{"compound": "am-InGaZnO4", "system": "In atom (bonded to 6 O at 2.17 to 2.25 Å), defect-free, quenched sample 4", "method": "HSE06 on r2SCAN geometries", "remark": "such values missed their lab check, which had only other elements; a learned potential made the glass", "quadrupole coupling C_Q of ¹¹⁵In [MHz]": 160}